{"compound": "Ca3Mo2O7", "space_group": "Cc", "method": "Boltzmann equation in r2SCAN+U", "relative contribution of phonon coherences to the lattice thermal conductivity at 300 K (BTE, r2SCAN+U) [%]": 13.17, "average phonon linewidth-to-frequency ratio at 300 K from the Boltzmann transport equation with r2SCAN+U [%]": 1.86}
{"compound": "Li2CoF4", "space_group": "#74", "method": "Boltzmann equation in r2SCAN+U", "relative contribution of phonon coherences to the lattice thermal conductivity at 300 K (BTE, r2SCAN+U) [%]": 12.93, "average phonon linewidth-to-frequency ratio at 300 K from the Boltzmann transport equation with r2SCAN+U [%]": 4.84}
{"compound": "BaSrMn2O6", "space_group": "#194", "method": "Boltzmann equation in r2SCAN+U", "relative contribution of phonon coherences to the lattice thermal conductivity at 300 K (BTE, r2SCAN+U) [%]": 8.81, "average phonon linewidth-to-frequency ratio at 300 K from the Boltzmann transport equation with r2SCAN+U [%]": 2.04}
{"compound": "NiCoV4O12", "space_group": "#5", "method": "Boltzmann equation in r2SCAN+U", "relative contribution of phonon coherences to the lattice thermal conductivity at 300 K (BTE, r2SCAN+U) [%]": 18.96, "average phonon linewidth-to-frequency ratio at 300 K from the Boltzmann transport equation with r2SCAN+U [%]": 3.35}
{"compound": "CeNi(BO3)2", "space_group": "R-3", "method": "Boltzmann equation in r2SCAN+U", "relative contribution of phonon coherences to the lattice thermal conductivity at 300 K (BTE, r2SCAN+U) [%]": 6.04, "average phonon linewidth-to-frequency ratio at 300 K from the Boltzmann transport equation with r2SCAN+U [%]": 2.35}
{"compound": "FeIrBr6", "space_group": "P-31c", "method": "Boltzmann equation in r2SCAN+U+rVV10", "relative contribution of phonon coherences to the lattice thermal conductivity at 300 K (BTE, r2SCAN+U) [%]": 3.35, "mean relative phonon linewidth at 300 K (dispersion-corrected r2SCAN+U) [%]": 1.2}
{"compound": "delafossite CuFeO2", "space_group": "#166", "method": "Boltzmann equation in r2SCAN+U", "relative contribution of phonon coherences to the lattice thermal conductivity at 300 K (BTE, r2SCAN+U) [%]": 1.00, "average phonon linewidth-to-frequency ratio at 300 K from the Boltzmann transport equation with r2SCAN+U [%]": 2.00}
{"compound": "Cu11O2(AsO4)6", "space_group": "#2", "method": "Boltzmann equation in r2SCAN+U", "relative contribution of phonon coherences to the lattice thermal conductivity at 300 K (BTE, r2SCAN+U) [%]": 30.98, "average phonon linewidth-to-frequency ratio at 300 K from the Boltzmann transport equation with r2SCAN+U [%]": 3.93}
{"compound": "inverse trirutile Cr2WO6", "space_group": "P42/mnm", "method": "Boltzmann equation in r2SCAN+U", "relative contribution of phonon coherences to the lattice thermal conductivity at 300 K (BTE, r2SCAN+U) [%]": 1.36, "mode-averaged phonon linewidth normalized by frequency at 300 K in r2SCAN with a Hubbard U correction [%]": 0.8}
{"compound": "Cu2FeO2(BO3)", "space_group": "P21/c", "method": "Boltzmann equation in r2SCAN+U", "relative contribution of phonon coherences to the lattice thermal conductivity at 300 K (BTE, r2SCAN+U) [%]": 11.34, "average phonon linewidth-to-frequency ratio at 300 K from the Boltzmann transport equation with r2SCAN+U [%]": 1.67}
{"compound": "NiWO4", "space_group": "P2/c", "method": "Boltzmann equation in r2SCAN+U", "relative contribution of phonon coherences to the lattice thermal conductivity at 300 K (BTE, r2SCAN+U) [%]": 3.20, "average phonon linewidth-to-frequency ratio at 300 K from the Boltzmann transport equation with r2SCAN+U [%]": 1.59}
{"compound": "La4MgMo2O12", "space_group": "#2", "method": "Boltzmann equation in r2SCAN+U", "relative contribution of phonon coherences to the lattice thermal conductivity at 300 K (BTE, r2SCAN+U) [%]": 18.06, "average phonon linewidth-to-frequency ratio at 300 K from the Boltzmann transport equation with r2SCAN+U [%]": 4.01}
{"compound": "Ba4Cu2O7", "space_group": "P21/c", "method": "Boltzmann equation in r2SCAN+U", "relative contribution of phonon coherences to the lattice thermal conductivity at 300 K (BTE, r2SCAN+U) [%]": 6.54, "ratio of maximum to minimum directional lattice thermal conductivity at 300 K from the Boltzmann transport equation with r2SCAN+U": 1.03, "lattice thermal conductivity along the least conductive direction at 300 K (BTE, r2SCAN+U) [W/m·K]": 3.82, "mode-averaged phonon linewidth normalized by frequency at 300 K in r2SCAN with a Hubbard U correction [%]": 2.8, "average lattice thermal conductivity at 300 K (r2SCAN+U) [W/m·K]": 3.88}
{"compound": "ZnMnFe4O8", "space_group": "#216", "method": "Boltzmann equation in r2SCAN+U", "relative contribution of phonon coherences to the lattice thermal conductivity at 300 K (BTE, r2SCAN+U) [%]": 2.84, "average phonon linewidth-to-frequency ratio at 300 K from the Boltzmann transport equation with r2SCAN+U [%]": 1.85}
{"compound": "9R-BaMnO3", "method": "Boltzmann equation in r2SCAN+U", "relative contribution of phonon coherences to the lattice thermal conductivity at 300 K (BTE, r2SCAN+U) [%]": 5.00, "average phonon linewidth-to-frequency ratio at 300 K from the Boltzmann transport equation with r2SCAN+U [%]": 1.50}
{"compound": "CrMoO4", "space_group": "#12", "method": "Boltzmann equation in r2SCAN+U", "relative contribution of phonon coherences to the lattice thermal conductivity at 300 K (BTE, r2SCAN+U) [%]": 1.65, "average phonon linewidth-to-frequency ratio at 300 K from the Boltzmann transport equation with r2SCAN+U [%]": 1.00}
{"compound": "BaCaV2O7", "space_group": "#62", "method": "Boltzmann equation in r2SCAN+U", "relative contribution of phonon coherences to the lattice thermal conductivity at 300 K (BTE, r2SCAN+U) [%]": 50.19, "r2SCAN+U anisotropy ratio (max/min) of the lattice thermal conductivity at 300 K": 1.47, "r2SCAN+U phonon thermal conductivity at 300 K in the direction of poorest heat conduction [W/m·K]": 0.71, "mode-averaged phonon linewidth normalized by frequency at 300 K in r2SCAN with a Hubbard U correction [%]": 6.7, "r2SCAN+U BTE lattice thermal conductivity κ_lat at 300 K, averaged over x, y and z [W/m·K]": 0.86}
{"compound": "GdMoO4Cl", "space_group": "C2/m", "method": "Boltzmann equation in r2SCAN+U", "relative contribution of phonon coherences to the lattice thermal conductivity at 300 K (BTE, r2SCAN+U) [%]": 16.38, "average phonon linewidth-to-frequency ratio at 300 K from the Boltzmann transport equation with r2SCAN+U [%]": 4.26}
{"compound": "Cu2HgO4", "space_group": "#88", "method": "Boltzmann equation in r2SCAN+U", "relative contribution of phonon coherences to the lattice thermal conductivity at 300 K (BTE, r2SCAN+U) [%]": 6.70, "ratio of maximum to minimum directional lattice thermal conductivity at 300 K from the Boltzmann transport equation with r2SCAN+U": 1.38, "lattice thermal conductivity along the least conductive direction at 300 K (BTE, r2SCAN+U) [W/m·K]": 4.79, "mode-averaged phonon linewidth normalized by frequency at 300 K in r2SCAN with a Hubbard U correction [%]": 1.8, "average lattice thermal conductivity at 300 K (r2SCAN+U) [W/m·K]": 5.40}
{"compound": "Zn2VO4", "space_group": "#74", "method": "Boltzmann equation in r2SCAN+U", "relative contribution of phonon coherences to the lattice thermal conductivity at 300 K (BTE, r2SCAN+U) [%]": 9.58, "average phonon linewidth-to-frequency ratio at 300 K from the Boltzmann transport equation with r2SCAN+U [%]": 3.62}
{"compound": "YMoO3", "space_group": "Pnma", "method": "Boltzmann equation in r2SCAN+U", "relative contribution of phonon coherences to the lattice thermal conductivity at 300 K (BTE, r2SCAN+U) [%]": 31.00, "average phonon linewidth-to-frequency ratio at 300 K from the Boltzmann transport equation with r2SCAN+U [%]": 7.00}
{"compound": "pyrophanite (MnTiO3)", "space_group": "#148", "method": "Boltzmann equation in r2SCAN+U", "relative contribution of phonon coherences to the lattice thermal conductivity at 300 K (BTE, r2SCAN+U) [%]": 6.02, "average phonon linewidth-to-frequency ratio at 300 K from the Boltzmann transport equation with r2SCAN+U [%]": 2.49}
{"compound": "CuMg2V2O8", "space_group": "#14", "method": "Boltzmann equation in r2SCAN+U", "relative contribution of phonon coherences to the lattice thermal conductivity at 300 K (BTE, r2SCAN+U) [%]": 8.11, "average phonon linewidth-to-frequency ratio at 300 K from the Boltzmann transport equation with r2SCAN+U [%]": 1.65}
{"compound": "Mg4VO5", "space_group": "#87", "method": "Boltzmann equation in r2SCAN+U", "relative contribution of phonon coherences to the lattice thermal conductivity at 300 K (BTE, r2SCAN+U) [%]": 1.60, "average phonon linewidth-to-frequency ratio at 300 K from the Boltzmann transport equation with r2SCAN+U [%]": 0.66}